Calculated properties

With the study of doping limits (r2SCAN+rVV10, against HSE06's band edges), we obtain for orthorhombic NaBaSb (Pnma, no. 62) a p-type doping limit relative to the valence band maximum of -0.70 eV and an E_CBM − E_pin for n-type doping of -0.52 eV.
Calculations on rhombohedral sodium yttrium oxide (R-3m, no. 166) with the study of doping limits (r2SCAN, against HSE06's band edges) yield a p-type doping limit relative to the valence band maximum of 1.13 eV and an E_CBM − E_pin for n-type doping of 1.29 eV.
With the study of doping limits (r2SCAN+rVV10, against HSE06's band edges), we obtain for TlLuS2 (P63/mmc) a p-type doping limit relative to the valence band maximum of -1.18 eV and an E_CBM − E_pin for n-type doping of 0.31 eV.
With the study of doping limits (r2SCAN+rVV10, against HSE06's band edges), we obtain for BaCeN2 (P63/mmc) a p-type doping limit relative to the valence band maximum of 0.95 eV, an E_CBM − E_pin for n-type doping of -0.72 eV and a larger of the n-type and p-type doping limits of 0.95 eV.
Calculations on B3 magnesium selenide with the study of doping limits (r2SCAN+rVV10, against HSE06's band edges) yield a p-type doping limit relative to the valence band maximum of 0.36 eV and an E_CBM − E_pin for n-type doping of -0.71 eV.
Calculations on orthorhombic K2BeZnP2 (Pmmn, no. 59) with the study of doping limits (r2SCAN+rVV10, against HSE06's band edges) yield a p-type doping limit relative to the valence band maximum of -0.67 eV and an E_CBM − E_pin for n-type doping of -0.50 eV.
With the study of doping limits (r2SCAN+rVV10, against HSE06's band edges), we obtain for tetragonal NaCuTe (P4/nmm, no. 129) a p-type doping limit relative to the valence band maximum of -1.09 eV and an E_CBM − E_pin for n-type doping of 1.51 eV.
With the study of doping limits (r2SCAN, against HSE06's band edges), we obtain for rhombohedral Ba2CuO2Cl (R-3m, no. 166) a p-type doping limit relative to the valence band maximum of -0.01 eV and an E_CBM − E_pin for n-type doping of 0.88 eV.
Calculations on rhombohedral lutetium(III) telluride (R-3, no. 148) with the study of doping limits (r2SCAN+rVV10, against HSE06's band edges) yield a p-type doping limit relative to the valence band maximum of -0.12 eV and an E_CBM − E_pin for n-type doping of -0.55 eV.
With the study of doping limits (r2SCAN+rVV10, against HSE06's band edges), we obtain for monoclinic Sc3Te4I (Cm, no. 8) a p-type doping limit relative to the valence band maximum of 0.46 eV and an E_CBM − E_pin for n-type doping of -0.12 eV.
Calculations on PbSb2O6-type strontium metaantimonate with the study of doping limits (r2SCAN, against HSE06's band edges) yield a p-type doping limit relative to the valence band maximum of 1.04 eV and an E_CBM − E_pin for n-type doping of -0.75 eV.
With the study of doping limits (r2SCAN, against HSE06's band edges), we obtain for Cs2ZnO2 (I4/mmm) a p-type doping limit relative to the valence band maximum of 0.56 eV and an E_CBM − E_pin for n-type doping of -0.19 eV.
Calculations on hexagonal RbLuSe2 (P63mc, no. 186) with the study of doping limits (r2SCAN+rVV10, against HSE06's band edges) yield a p-type doping limit relative to the valence band maximum of -0.69 eV and an E_CBM − E_pin for n-type doping of -0.46 eV.
With the study of doping limits (r2SCAN+rVV10, against HSE06's band edges), we obtain for rhombohedral NaInI2 (R-3m, no. 166) a p-type doping limit relative to the valence band maximum of 0.24 eV, an E_CBM − E_pin for n-type doping of 1.66 eV and a minimum of the electron and hole doping limits of 0.24 eV.
With the study of doping limits (r2SCAN+rVV10, against HSE06's band edges), we obtain for hexagonal KCuTe (P63/mmc, no. 194) a p-type doping limit relative to the valence band maximum of -1.38 eV and an E_CBM − E_pin for n-type doping of 1.29 eV.
Calculations on orthorhombic BaAg2SnS4 (I222, no. 23) with the study of doping limits (r2SCAN+rVV10, against HSE06's band edges) yield a p-type doping limit relative to the valence band maximum of -0.89 eV and an E_CBM − E_pin for n-type doping of 0.73 eV.
Calculations on monoclinic Li3Cu5Ge4O12 (P2/m, no. 10) with the study of doping limits (r2SCAN, against HSE06's band edges) yield a p-type doping limit relative to the valence band maximum of 0.54 eV and an E_CBM − E_pin for n-type doping of 1.47 eV.
Calculations on tetragonal BaMgSbF (P4/nmm, no. 129) with the study of doping limits (r2SCAN+rVV10, against HSE06's band edges) yield a p-type doping limit relative to the valence band maximum of 0.01 eV and an E_CBM − E_pin for n-type doping of -0.25 eV.
Calculations on triclinic Zn2GaSe3Br (P1, no. 1) with the study of doping limits (r2SCAN+rVV10, against HSE06's band edges) yield a p-type doping limit relative to the valence band maximum of 0.82 eV, an E_CBM − E_pin for n-type doping of 0.99 eV and a minimum of the electron and hole doping limits of 0.82 eV.
Calculations on ZnSb2O4 (P42/mbc) with the study of doping limits (r2SCAN, against HSE06's band edges) yield a p-type doping limit relative to the valence band maximum of 1.42 eV and an E_CBM − E_pin for n-type doping of 0.36 eV.
With the study of doping limits (r2SCAN+rVV10, against HSE06's band edges), we obtain for trigonal CaMgBe4As4 (P-3m1, no. 164) a p-type doping limit relative to the valence band maximum of -0.72 eV and an E_CBM − E_pin for n-type doping of 0.46 eV.
Calculations on Ba2OSe (P4/nmm) with the study of doping limits (r2SCAN, against HSE06's band edges) yield a p-type doping limit relative to the valence band maximum of 0.43 eV and an E_CBM − E_pin for n-type doping of -0.57 eV.
Calculations on orthorhombic CsZnScTe3 (Cmcm, no. 63) with the study of doping limits (r2SCAN+rVV10, against HSE06's band edges) yield a p-type doping limit relative to the valence band maximum of -0.68 eV and an E_CBM − E_pin for n-type doping of 0.27 eV.
Calculations on KZn4P3 (R-3m) with the study of doping limits (r2SCAN+rVV10, against HSE06's band edges) yield a p-type doping limit relative to the valence band maximum of -0.48 eV and an E_CBM − E_pin for n-type doping of 0.36 eV.